Simulation summary

MoReS₂Se₂ (P6̄m2) by PBE (remark: doubtful: it includes the strain energy of another functional's geometry) => formation energy -0.4 eV/atom
Li₂VBiO₆ (R3) by PBEsol => formation energy -1.8 eV/atom
MoSSe, two-dimensional structure by LDA (remark: doubtful: it includes the strain energy of another functional's geometry) => formation energy -0.9 eV/atom
IrCoSi₂ (P2₁) by PET-OMat-S (machine-learned potential) => formation energy -0.6 eV/atom
ordered Hg₀.₅Cd₀.₅Se (P3m1) by PBEsol => formation energy -0.4 eV/atom
VAl₃O₆ (R3) by PBE => formation energy -2.8 eV/atom
PbTiO₂Se (P4/mmm) by PBEsol => formation energy -1.6 eV/atom
Pb₆S₃SeTe₂ (C2/m) by PET-OMAD-S (machine-learned potential) => formation energy -0.5 eV/atom
Ge₂Pb₃C₃Sn₂ (R3m) by r2SCAN (remark: doubtful: it includes the strain energy of another functional's geometry) => formation energy 0.9 eV/atom
Sr₃ZrMoO₇ (I4mm) by WC (remark: doubtful: it includes the strain energy of another functional's geometry) => formation energy -2.9 eV/atom
LaMnAsBi (I4/mmm) by PET-OMat-S (machine-learned potential) => formation energy -0.6 eV/atom
WSnS₂Se₂ (Cm) by PET-MAD-S 1.6 (machine-learned potential) (remark: doubtful: it includes the strain energy of another functional's geometry) => formation energy -0.3 eV/atom
Li₂AgCrF₆ (P2₁/c) by PBE+U => formation energy -2.7 eV/atom
PbSi₄ (R3m) by PET-OMat-S (machine-learned potential) => formation energy 0.3 eV/atom
ordered In₀.₇₅Al₀.₂₅Sb₀.₅As₀.₅ (R3m) by r²SCAN+rVV10 (remark: doubtful: it includes the strain energy of another functional's geometry) => formation energy -0.3 eV/atom
In₂CrO₃ (Pnma) by PBE+U => formation energy -1.7 eV/atom
Mg3ZnO4 (R-3m) by PBEsol => formation energy -2.4 eV/atom
W₃NbS₇Se (P3m1) by PBE+D3(BJ) => formation energy -0.9 eV/atom
Fe₄Ni (R3̄m) by MACE-MPA-0 (machine-learned potential) => formation energy 0.0 eV/atom
ordered Sn₀.₅Ge₀.₅Se₂ (P3̄m1) by r²SCAN+D3(BJ)-ATM (remark: doubtful: it includes the strain energy of another functional's geometry) => formation energy -0.3 eV/atom
NbRuNiSi₂ (I4̄m2) by PBE => formation energy -0.5 eV/atom
LiPt₂In₃ (R3m) by PBE => formation energy -0.5 eV/atom
LiAu3 (Pm-3m) by PBEsol => formation energy -0.4 eV/atom
VNbC₂ (Imma) by PET-OMat-S (machine-learned potential) => formation energy -0.4 eV/atom